Simulation summary

When gaseous InH(OEt) (name: ethoxohydridoindium) is calculated with CCSD(T)//ωB97X-D3(BJ) (remark: not checked against measurements), the vertical ionization energy is 7.73 eV, the adiabatic ionization energy is 6.78 eV, the vertical electron affinity is 1.40 eV, the adiabatic electron affinity is 1.91 eV and the anion vertical detachment energy is 2.24 eV.
We ran transition-state theory on optB88-vdW//r²SCAN+rVV10 on (cyclopentadienyl)trimethoxohafnium adsorbed on a full inhibitor layer of acetylacetone (enol) (bound by Hacac → C5H7O2* + ½ H2; 2.5 per nm²), less one molecule per cell, on clean (0001) facet of Ru (1.57 nm² of surface per supercell) (remark: not checked against measurements; with estimated vibrations) and found that its Arrhenius activation energy of molecular desorption (250 °C) is 1.19 eV, its log10 of the rate constant of molecular desorption in s⁻¹ (150 °C) is 8.8 and its log10 of the rate constant of molecular desorption in s⁻¹ (250 °C) is 11.6.
When a Ga atom (bonded to 4 O; 2.91 Å from the defect) at an O vacancy holding one H (charge -1; as H on metal; the missing O was bonded to 2 Ga and 1 Zn; nearest metals Zn at 1.5 Å, Ga at 1.7 Å, Ga at 2.1 Å, In at 3.3 Å and In at 3.8 Å) in amorphous InGaZnO4 of low density (5.24 g/cm³) is calculated with HSE06 on r²SCAN geometries (remark: such values missed their lab check; a learned potential made the glass; metals trap two of the electrons, and in HSE06 such forms are almost never as stable as charge +1), the quadrupole coupling C_Q of ⁷¹Ga is -17.8 MHz.
We ran RPBE//rev-vdW-DF2 on surface decomposition of CHNH2* to CNH2* + H* on the Si termination of TiSi2(111) in the C54 phase (remark: not checked against measurements) and found that its reaction energy (each species adsorbed separately) is 0.42 eV.
When the reaction Cl* + H* → HCl(g) (recombinative desorption) at neighbouring atoms of two dimers in one row (Ge-Cl and Ge-H) on otherwise H-covered Ge(001)-2×1 at ε∥ = −3.0% (slab model with a 2.41 nm² lateral cell) is calculated with HSE06-D3(BJ)//r²SCAN+rVV10 with a ωB97M-V cluster correction (remark: not checked against measurements), the reaction energy (to the separated products) is 2.44 eV, the reaction energy (to the adsorbed products, before desorption) is 2.05 eV and the desorption energy of the gaseous product is 0.39 eV.
When the reaction Ru(EtCp)2 → C14H17Ru* + H* (by C-H scission, and then H2O leaves to the gas; Ru(EtCp)2 = bis(ethylcyclopentadienyl)ruthenium) at a full inhibitor layer of aniline (bound by aniline + OH* → C6H6N* + H2O; 4.2 per nm²), less one molecule per cell, on Cu2O(100) with 5.6 bridging OH per nm² (a model of copper's native oxide) (1.43 nm² cell) is calculated with r²SCAN+rVV10 (remark: not checked against measurements), the reaction energy (from the separated reactants to the adsorbed products) is 0.36 eV and the reaction energy (from the separated reactants to the separated products) is 1.39 eV.
We ran HSE06 hybrid DFT on tin-doped Hf0.5Zr0.5O2, monoclinic P21/c polymorph, 18.8% cation-site doping (zero pressure, one Hf13Zr13Sn6O64 SQS) (remark: not checked against measurements) and found that its shortest edge of the pseudocubic cell is 5.125 Å, its middle edge of the pseudocubic cell is 5.140 Å and its longest edge of the pseudocubic cell is 5.372 Å.
When the gas-phase reaction MnCp(vtms)(CO)2 → MnCp(CO)2 + SiMe3(vinyl) (vtms: vinyltrimethylsilane) is calculated with PBE0-D3(BJ) (remark: this method missed its lab check; a ground state's spin is unsure), the bond dissociation enthalpy at 298 K is 118.0 kJ/mol and the reaction entropy at 298 K and 1 bar is 219 J/(mol K).
When HCOOH(ads) → COOH(ads) + H(ads) on Mo(110) at an O precoverage of 10.7 nm⁻² (slab area 1.12 × 10⁻¹⁴ cm² per cell) is calculated with optB88-vdW//rev-vdW-DF2 (remark: the same calculation in rev-vdW-DF2 missed its lab check on clean surfaces' barriers; the layer has a lower arrangement that the search missed; the barrier may be far too high, as the path may not begin at the reactant's lowest pose; counts from the reactant's rearranged layer; the top may be too high, as its layer is in a higher form than the reactant's; any barrier to entering the layer is left out), the energy of the transition state relative to the gas-phase reactant is -0.33 eV.
We ran RPBE//rev-vdW-DF2 on cleavage of Si3H8* into SiH3SiH2* and SiH3* on MnP-type RhSi(011) terminated by Si (axis convention b < a < c) (remark: it probably has a faster way to split; only an estimate, as no saddle converged) and found that its energy of the transition state relative to the gas-phase reactant is 0.95 eV.
When antisite Lu on the Si sublattice in LuSi [Cmcm, No. 63] is calculated with PBEsol + dilute-defect thermodynamics with r²SCAN vibrations (remark: not checked against measurements), the log10 of the equilibrium concentration per lattice site at 400 °C (stoichiometric crystal) is -32.2, the log10 of the equilibrium concentration per lattice site at 400 °C (0.2 at.% excess Lu) is -4.5 and the log10 of the equilibrium concentration per lattice site at 400 °C (0.2 at.% excess Si) is -46.8.
We ran PBE0-D3(BJ)/SMD//B3LYP-D4 on the Si-O bond-breaking reaction of the SiON model cluster Si(NHSiH3)(OSiH3)(OH)-OSiH3 by acid hydrolysis with H3O⁺ as the aqueous etchant (associative pathway, 3 additional explicit waters, etchant concentration 1 mol/L) (remark: this method missed its lab check) and found that its Gibbs energy of the fourth transition state relative to the separated reactants (Si-O breaks, 25 °C) is 62.3 kJ/mol and its Gibbs energy of the product complex relative to the separated reactants (25 °C) is 40.0 kJ/mol.